Calculated properties

Crystal	Symmetry	Case	Functional	Remark	Result
BeCN2	I-4m2	+2% uniaxial strain along [001]	PBEsol	-	lowest optical-branch frequency at the BZ center (negative for an imaginary mode) 354.2 cm⁻¹; lattice contribution to the thermal conductivity normal to the c axis at room temperature 67.48 W/m·K
Ta2Mo3	I4/mmm	-	PBEsol	-	c$_{33}$ 439.8 GPa; c$_{44}$ 86.71 GPa; direction-averaged Drude plasma frequency 7.241 eV; intraband plasma frequency ω$_p$ (E ∥ ab) 7.507 eV; unscreened plasma frequency along c 6.678 eV; product of resistivity and electron mean free path, averaged over directions 7.586 10⁻¹⁶ Ω m²
TaOsRh$_2$	P4/mmm, No. 123	-	r2SCAN	doubtful: differences from other cells or methods may come from unequal k-meshes, smearings or other settings; without LO-TO splitting	highest phonon wavenumber at q = 0 (without LO–TO splitting) 224 cm⁻¹
TaRuCoMg	F$\bar{4}$3m, No. 216	-	LDA	-	enthalpy of formation -0.3 eV per atom
Li$_2$TiCl$_6$	R$\bar{3}$, No. 148	-	HSE06+D3	-	computed band gap 3.6 eV
ordered Si$_{0.5}$Sn$_{0.5}$	Pmma, No. 51	-	MACE-MPA-0 (machine-learned potential)	-	V/N 27 Å^3/atom
GaAl$_5$P$_3$As$_3$	P3m1, No. 156	-	r2SCAN	-	V/N 22 Å^3/atom
Ta$_3$W$_2$V	P4/mmm, No. 123	-	PET-OMat-S (machine-learned potential)	without LO-TO splitting	highest phonon wavenumber at q = 0 (without LO–TO splitting) 223 cm⁻¹
TiMo$_2$Ni$_9$	Fmmm, No. 69	-	BLYP	doubtful: it includes the strain energy of another functional's geometry	enthalpy of formation -0.2 eV per atom
ZnHfN$_2$	I$\bar{4}$2d, No. 122	(001) in-plane biaxial strain of +2.4%, no out-of-plane cell relaxation	PBEsol	without LO-TO splitting	highest phonon wavenumber at q = 0 (without LO–TO splitting) 715 cm⁻¹
ScLu$_2$AlO$_6$	C2/m, No. 12	-	HSE06	-	computed lowest direct band-gap energy E$_{dir}$ 5.556 eV; directional harmonic mean hole mass ⟨1/m$_h$*⟩⁻¹ 1.159 m_0
NiAlO3	R-3	-	r²SCAN+rVV10	-	V/N 9 Å^3/atom
Ca4Mg2Te5S	C2/m	-	r2SCAN	-	one-third of the trace of the high-frequency dielectric tensor 6.109; direction-averaged n(0) 2.472
ordered Ta$_{0.25}$Nb$_{0.75}$Mo	Pmmm, No. 47	-	r2SCAN	-	d$_{max}$ from Mo to its first coordination shell 2.793 Å
B2 PdCu	Pm$\bar{3}$m, No. 221	-	SCAN	-	N(E) within ~0.2 eV of E$_F$ 0.901 states/eV per atom; mean magnitude of the group velocity on the Fermi surface 3.281 10⁵ m/s
MgTiZn$_2$	Fm$\bar{3}$m, No. 225	-	MACE-MPA-0 (machine-learned potential)	-	K$_0$ 77 GPa
Nb$_6$PdPt	Pm$\bar{3}$, No. 200	-	PBEsol	-	V/N 17 Å^3/atom
TiSiO$_4$	P2/c, No. 13	-	LAK	doubtful: it includes the strain energy of another functional's geometry	enthalpy of formation -3.1 eV per atom
rocksaline MgMoN$_2$	-	+2.4% (11$\bar{2}$0) biaxial strain	PBEsol+SOC	-	computed band gap 0.8 eV
ordered CdS$_{0.5}$Se$_{0.5}$	I4$_1$/amd, No. 141	-1.5% (001) biaxial strain	r2SCAN	-	V/N 21 Å^3/atom
ordered Cs$_{0.5}$K$_{1.5}$ZnSe$_2$	Cm, No. 8	-	r2SCAN	-	average nearest-neighbor distance at the 8-coordinate Cs site 3.582 Å
La3In2Ge	P-3m1	-	r2SCAN	-	V/N 29 Å^3/atom
CsTlZrF$_6$	P312, No. 149	-	SCAN0	-	computed band gap 7.3 eV
MgAs$_2$	I4$_1$22, No. 98	at p = 1 GPa	HSE06	-	computed band gap 1.5 eV
CdHg2S3	Cc	-	Stillinger-Weber (force field)	without LO-TO splitting	highest phonon wavenumber at q = 0 (without LO–TO splitting) 362 cm⁻¹
ordered LaCo$_2$Si$_{0.5}$Ge$_{1.5}$	Amm2, No. 38	-	SevenNet-l3i5 (machine-learned potential)	-	K$_0$ 111 GPa
SnPtS2Te2	P2/m	-	r²SCAN+D3(BJ)	-	unit cell dimension a 6.151 Å; unit-cell edge length b 3.853 Å; cell parameter along the c axis 6.573 Å; density 6.799 g/cm³; mean nearest-neighbour distance 2.533 Å; mean separation ⟨d⟩ between tellurium and its 3 closest neighbors 2.742 Å
Mg$_3$BeN$_2$O	P4/mmm, No. 123	-	B3LYP	-	computed lowest direct band-gap energy E$_{dir}$ 3.128 eV
Ti$_2$IrAg	P4/mmm, No. 123	-	MACE-MPA-0 (machine-learned potential)	without LO-TO splitting	highest phonon wavenumber at q = 0 (without LO–TO splitting) 255 cm⁻¹
ordered In$_{0.5}$Al$_{0.25}$Ga$_{0.25}$S	C2, No. 5	-	PET-OMat-S+D3(BJ) (machine-learned potential)	-	enthalpy of formation -0.8 eV per atom
ordered Cd$_{0.25}$Hg$_{0.75}$O	Pm, No. 6	+2% (010) biaxial strain	rVV10	-	V/N 16 Å^3/atom
Sc$_3$Al$_2$AgSe$_8$	R3m, No. 160	-	r2SCAN	-	V/N 24 Å^3/atom